Computed values

Task: estimate the PBEsol ΔSCF on r2SCAN+rVV10 geometries result for a C atom (in C6H16NSi; bonded to 3 H and C; one of 4 alike) of the adsorbed product of the step SiH3* → SiH2* + H* (earlier: SiH3(NiPr2) dissociates at its bond to NiPr2) on bare, unpassivated (0001) surface of the α polymorph of Al2O3 (coverage 0.73 per nm²) (remark: its lab check passed, but had no case like this; the product may have lower forms).
Answer: core-level C 1s binding energy (from the vacuum level of the adsorbate-free surface, calibrated to one measured line) 289.14 eV

Q: What does r2SCAN ΔSCF on r2SCAN+rVV10 geometries give for a C atom (bonded to 3 H and C) of intact adsorbed BuSH on fluorinated monoclinic HfO2(-111), with 18.3 F per nm² (coverage 0.76 per nm²) (remark: its lab check passed, but had no case like this; the surface is metastable, as it has a lower form; a bond of the surface opens)?
A: The core-level C 1s binding energy (from the vacuum level of the adsorbate-free surface, calibrated to one measured line) is 290.33 eV.

Task: estimate the PBEsol ΔSCF on r2SCAN+rVV10 geometries result for a C atom (bonded to O, and to N of the surface) of intact adsorbed CO on (111) surface of TiN with a full NH overlayer where the next nitrogen layer would lie (coverage 1.08 per nm²) (remark: its lab check passed, but had no case like this; an idealized termination; a bond of the surface opens).
Answer: core-level C 1s binding energy (from the Fermi level, calibrated to one measured line) 287.78 eV

Q: What does PBEsol ΔSCF on r2SCAN+rVV10 geometries give for a C atom (in C8H17N2Ni; bonded to 2 N and C) of the adsorbed product of the step O-H* + Ni(iPr-amd)2 → O-Ni(iPr-amd)* + HiPr-amd (iPr-amd = N,N'-diisopropylacetamidinato) on OH-terminated α-cristobalite SiO2(101) bearing 4.9 single Si–OH groups per square nanometer (coverage 0.61 per nm²) (remark: its lab check passed, but had no case like this; the product may have lower forms; less sure, as electrons probably drifted into a level that the hole pulls down)?
A: The core-level C 1s binding energy (from the vacuum level of the adsorbate-free surface, calibrated to one measured line) is 292.33 eV.

Task: estimate the r2SCAN ΔSCF on r2SCAN+rVV10 geometries result for a C atom (bonded to H, 2 C and Ru; one of 6 alike) of intact adsorbed Ru(EtCp)2 on clean c-TaN(100) with a distorted structure (coverage 0.65 per nm²) (remark: its lab check passed, but had no case like this; the thin slab distorts; the surface is metastable, as it has a lower form; a lower magnetic state wasn't used; partly dissociated, with a bond stretched by over 18%; the slab is probably too thin, so it may be 0.4 eV off; a bond of the surface opens; a charge-transfer final state, so the main line may lie higher).
Answer: core-level C 1s binding energy (from the Fermi level, calibrated to one measured line) 284.65 eV

Task: estimate the HSE06 ΔSCF on r2SCAN+rVV10 geometries result for a C atom (in CH3Ga; bonded to 3 H and Ga) of the adsorbed product of the step O-H* + O-GaMe2* → (O)2GaMe* + CH4 (earlier: GaMe3 binds at O-H and loses Me as CH4) on β-phase Ga2O3 (010) facet with a hydroxyl layer of 5.8 terminally bound and 5.8 bridge-bonded OH per nm² (coverage 0.73 per nm²) (remark: its lab check passed, but had no case like this; the product may have lower forms).
Answer: core-level C 1s binding energy (from the vacuum level of the adsorbate-free surface, calibrated to one measured line) 288.55 eV

Q: What does HSE06 ΔSCF on r2SCAN+rVV10 geometries give for a C atom (in C8H21N3Ta; bonded to 3 H and C; one of 5 alike) of the adsorbed product of the step N-Ta(NtBu)(NEt2)2* + NH3 → N-Ta(NtBu)(NH2)(NEt2)* + HNEt2 (earlier: Ta(NtBu)(NEt2)3 binds at N-H and loses NEt2 as HNEt2) on β-Si3N4(0001) (6.0 NH2/nm², 6.0 NH/nm²) (coverage 0.67 per nm²) (remark: its lab check passed, but had no case like this; the product may have lower forms)?
A: The core-level C 1s binding energy (from the vacuum level of the adsorbate-free surface, calibrated to one measured line) is 289.04 eV.

Q: What does r2SCAN ΔSCF on r2SCAN+rVV10 geometries give for a C atom (in C4H12NSi; bonded to 2 H, N and C; one of 2 alike) of the adsorbed product of the step SiH2(NEt2)2 → SiH2(NEt2)* + NEt2* on clean Ge(100)-p(2×2) surface with asymmetric dimers (coverage 0.78 per nm²) (remark: its lab check passed, but had no case like this; the product may have lower forms)?
A: The core-level C 1s binding energy (from the vacuum level of the adsorbate-free surface, calibrated to one measured line) is 290.30 eV.

Task: estimate the RPBE ΔSCF on r2SCAN+rVV10 geometries result for a C atom (in C4H9S; bonded to 3 H and C) of reacted BuSH (split into C4H9S (on Si) and H (on Si)) on bare NiSi(010), in the setting Pnma, whose b is the shortest axis (coverage 0.89 per nm²) (remark: its lab check passed, but had no case like this; the thin slab distorts; the surface is metastable, as it has a lower form; other products may be lower; the hole is probably overscreened in this small cell).
Answer: core-level C 1s binding energy (from the Fermi level, calibrated to one measured line) 285.21 eV

Task: estimate the RPBE ΔSCF on r2SCAN+rVV10 geometries result for a C atom (in C12H10Co2O6; bonded to 2 C and 2 Co) of reacted dicobalt hexacarbonyl tert-butylacetylene (rearranged) on clean (111) surface of aluminum (coverage 0.91 per nm²) (remark: its lab check passed, but had no case like this; other products may be lower; a charge-transfer final state, so the main line may lie higher).
Answer: core-level C 1s binding energy (from the Fermi level, calibrated to one measured line) 284.11 eV

Task: estimate the r2SCAN ΔSCF on r2SCAN+rVV10 geometries result for a C atom (in C5MoO5; bonded to O and Mo; one of 2 alike) of the adsorbed product of the step Mo(CO)6 → Mo(CO)5* + CO* on clean (110) surface of tantalum (coverage 0.81 per nm²) (remark: its lab check passed, but had no case like this; the product may have lower forms).
Answer: core-level C 1s binding energy (from the Fermi level, calibrated to one measured line) 285.78 eV

Task: estimate the HSE06 ΔSCF on r2SCAN+rVV10 geometries result for a C atom (in C5H7O2; bonded to O and 2 C; one of 2 alike) of reacted acetylacetone (enol) (split into C5H7O2 (on Y) and H (on O)) on clean (111) facet of bixbyite-structured Y2O3 (coverage 0.52 per nm²) (remark: its lab check passed, but had no case like this; other products may be lower; less sure, as electrons probably drifted into a level that the hole pulls down).
Answer: core-level C 1s binding energy (from the vacuum level of the adsorbate-free surface, calibrated to one measured line) 292.24 eV

Task: estimate the PBEsol ΔSCF on r2SCAN+rVV10 geometries result for a C atom (bonded to 3 H and S) of intact adsorbed MeSH on hydroxylated monoclinic ZrO2(-111) surface (4.5 bridging OH/nm²) (coverage 0.75 per nm²) (remark: its lab check passed, but had no case like this; at best metastable, as a reacted form is lower).
Answer: core-level C 1s binding energy (from the vacuum level of the adsorbate-free surface, calibrated to one measured line) 290.46 eV

Task: estimate the r2SCAN ΔSCF on r2SCAN+rVV10 geometries result for a C atom (bonded to 3 H and N; one of 4 alike) of intact adsorbed Hf(NEtMe)4 on Si(100)-(2×1):H,OH with one of each on every dimer and all OH along the same edge of the row (coverage 0.42 per nm²) (remark: its lab check passed, but had no case like this; the surface is metastable, as it has a lower form; at best metastable, as a reacted form is lower).
Answer: core-level C 1s binding energy (from the vacuum level of the adsorbate-free surface, calibrated to one measured line) 289.78 eV

Q: What does r2SCAN ΔSCF on r2SCAN+rVV10 geometries give for a C atom (bonded to 3 H and N; C-N 1.48 Å; one of 2 alike) of intact adsorbed Hf(NEtMe)4 on amorphous InGaZnO4 with 6.9 OH per nm² (coverage 0.43 per nm²) (remark: its lab check passed, but had no case like this; one small patch, and a learned potential made the glass; the surface is metastable, as it has a lower form; at best metastable, as a reacted form is lower)?
A: The core-level C 1s binding energy (from the vacuum level of the adsorbate-free surface, calibrated to one measured line) is 290.48 eV.

Task: estimate the PBEsol ΔSCF on r2SCAN+rVV10 geometries result for a C atom (bonded to H and 2 C, and to Zn of the surface) of intact adsorbed acetylacetone (enol) on (0001) face of wurtzite-structure ZnO after hydroxylation, carrying 5.6 OH bridges per nm² (coverage 0.92 per nm²) (remark: the slab has an unscreened polarization field; the slab's own field lowers the top's lines by roughly 0.2 eV against the substrate's; at best metastable, as a reacted form is lower; a bond of the surface opens).
Answer: core-level C 1s binding energy (from the vacuum level of the adsorbate-free surface, calibrated to one measured line) 287.40 eV